First-principles data

According to r2SCAN-D4//ωB97X-D3(BJ), the gas-phase dissociative electron attachment e⁻ + W(CO)5(thf) → W(CO)4(thf)⁻ + CO (thf: tetrahydrofuran) (remark: not checked against measurements) has a thermochemical threshold E_th(0 K) of 0.53 eV.